Computed values

Q: What does LAK on r2SCAN geometries give for a Ga atom (bonded to 4 O; 2.78 Å from the defect) at an O vacancy holding one H (charge -1; as H on metal; the missing O was bonded to 3 In; nearest metals In at 1.9 Å, In at 1.9 Å, In at 2.0 Å, Zn at 2.9 Å and Ga at 3.5 Å) in amorphous InGaZnO₄ quenched at 3 K/ps (remark: such values missed their lab check; a learned potential made the glass; metals trap two of the electrons, and in HSE06 such forms are almost never as stable as charge +1; includes a lasting rearrangement of the glass)?
A: The gallium-71 quadrupolar coupling C_Q is 16.1 MHz.